DFT results

Crystal	Space group	Theory	Spin magnetic moment μS on the europium atom [μB]
CdEuGeSe4	Ama2, orthorhombic	PBE+D3	6.76